Simulation summary

Compound, Symmetry, Functional, Other spins edge below the valence band top [eV], Other spins edge above the conduction band bottom [eV]
monoclinic USc2Rb3Se6, "C2/m, #12", r2SCAN+rVV10, 1.93, 0.16
orthorhombic UPd3Cs2Se6, "Fmmm, #69", r2SCAN+rVV10, 0.51, 0.39
monoclinic C14H10Au2CuN6, "P21/c, #14", r2SCAN+rVV10, 0.01, 1.32
triclinic Zr2AgNaF11, "P-1, #2", r2SCAN meta-GGA, 0.21, 4.28